Calculated properties

- ordered Mg0.75Cd0.25O [No. 47]: HSE06 theoretical band gap 3.44 eV
- Ba2Cu2NpS5 [No. 12]: r2SCAN theoretical band gap 0.72 eV
- ordered Sb2Se2.25S0.75 [No. 2]: HSE06 theoretical band gap 1.48 eV
- RbKNbCl6 [No. 163]: HSE06 theoretical band gap 1.65 eV
- CeY2S5 [No. 63]: HSE06 theoretical band gap 1.90 eV
- Mg3Fe2O5 [No. 2]: r2SCAN+U theoretical band gap 2.62 eV
- Li4Ce3Ge4 [No. 71]: HSE06 theoretical band gap 0.00 eV
- Ra2LaRuO6 [No. 225]: r2SCAN theoretical band gap 1.10 eV
- BaMnBr4 [No. 141]: HSE06 theoretical band gap 5.29 eV
- CsRbTiF6 [P312]: HSE06 theoretical band gap 7.23 eV
- AgZr2Se4 [No. 227]: HSE06 theoretical band gap 0.00 eV
- LiS2 [No. 14]: r2SCAN theoretical band gap 2.03 eV